Computed values

GaBAs2 (space group P-6m2) by LDA -> volume per atom 21.5 Å³/atom
ZrAl4C4 (space group P-3m1), -1% strain applied along the [1-100] axis by PBE -> density of states within about 0.4 eV of the Fermi energy 0.120 states/eV per atom, elastic strain energy 1.106 meV per atom, uniaxial stress (tension positive) -2.986 GPa